Computed values

ScAlN2 [P3m1] by PBE0 -> calculated band gap 5.32 eV
GaAl [C2/m] by LDA (remark: doubtful: the k-mesh, or the interpolation on it, may be too coarse) -> density of states within about 0.2 eV of the Fermi level 0.378 states/eV per atom
Al2PAs [P3m1], in the Ga2PAs lattice by PBE -> calculated band gap 1.69 eV
InCu3O2 [R-3m], at 2.5 GPa by PBEsol -> calculated band gap 0.00 eV